Calculations on GaIn2AsPSb [Cm] (+2.25% [100]/[010] shear strain) with PET-MAD-S 1.6 (machine-learned potential) yield an E_strain of 0.912 meV/atom and a shear component of the stress tensor of 0.486 GPa.
With PET-OMAD-S (machine-learned potential), we obtain for W7Cr2V3 [Immm] (+3.6% (100) biaxial strain) an E_strain of 39.04 meV/atom and an average in-plane stress (tensile positive) of 11.75 GPa.
Calculations on SnGe6Si [I-4] (+1% biaxial strain in the (001) plane) with PBEsol yield an E_strain of 1.709 meV/atom and an average in-plane stress (tensile positive) of 1.130 GPa.
Calculations on rocksalt InSe [Fm-3m] (+0.75% (001) biaxial strain) with TPSS (remark: doubtful: the k-mesh, or the interpolation on it, may be too coarse) yield an E_strain of 0.768 meV/atom and an average in-plane stress (tensile positive) of 0.588 GPa.
With optB88-vdW, we obtain for Pb2SeTe [R-3m] (under biaxial strain of +3% in the (0001) plane, other dimensions fixed) an E_strain of 16.27 meV/atom and an average in-plane stress (tensile positive) of 2.408 GPa.
With r2SCAN, we obtain for Ca3SeC3 [P-6m2] (+2% biaxial strain in the (0001) plane, other dimensions held) an E_strain of 7.822 meV/atom and an average in-plane stress (tensile positive) of 3.257 GPa.
With PBEsol, we obtain for Ba2SrPbPt2O6 [Cm] (+1.6% biaxial strain in the (010) plane, other dimensions held) an E_strain of 5.457 meV/atom and an average in-plane stress (tensile positive) of 3.198 GPa.
With r2SCAN, we obtain for SnZn2SiAs4 [I-42m] (+1.6% (001) biaxial strain) an E_strain of 3.951 meV/atom and an average in-plane stress (tensile positive) of 1.663 GPa.
Calculations on GaInS2Se [Cm] (+0.75% (001) biaxial strain) with r2SCAN yield an E_strain of 0.565 meV/atom and an average in-plane stress (tensile positive) of 0.472 GPa.
Calculations on PtRuTiHfSb2 [Cc] (+0.8% uniaxial strain parallel to [010]) with PBEsol yield an E_strain of 0.676 meV/atom and a uniaxial stress (tension positive) of 1.372 GPa.
Calculations on NaLa2TaO6 [P21/c] (+1.5% shear strain between [010] and [100]) with CHGNet 0.3.0 (machine-learned potential) yield an E_strain of 0.375 meV/atom and a shear component of the stress tensor of 0.558 GPa.
With PET-MAD-S 1.6 (machine-learned potential), we obtain for KIF2 [P6_3/mmc] (-3% (10-10) biaxial strain) an E_strain of 5.872 meV/atom and an average in-plane stress (tensile positive) of -1.222 GPa.